wurtzite GaN (P63mc), Mn on Ga's site next to Si on Ga's site, charge 0, Cs symmetry, local vibrational mode: the 5th highest of 8, mostly of atoms other than the defect's Si, in a phonon gap by r2SCAN meta-GGA (remark: its lab check passed, but had no case like this) => isotope shift of the harmonic wavenumber (¹⁵N in place of ¹⁴N at an N 1.74 Å from the defect's Si) -9.9 cm-1